DFT results

Crystal; Symmetry; Case; Method; Remark; Distance from the Ta atom to its nearest neighbour, O (charge -2) [Å]; Distance from the Ta atom to its nearest neighbour, O (charge -3) [Å]
ZrSiO4; I41/amd; interstitial Ta; r2SCAN; this charge state isn't settled; 2.20; 2.20